Calculated properties

| formula | symmetry | theory | remark | E − E(CsCl-type) [meV/atom] |
|---|---|---|---|---|
| NiV | I4₁/amd | DFT-HSE06 | doubtful: it includes the strain energy of another functional's geometry | 76.67 |